Computed values

Li4ZrO4 (lithium orthozirconate) (space group Cmcm) / hybrid DFT (HSE06) / calculated VBM–CBM gap: 6.2 eV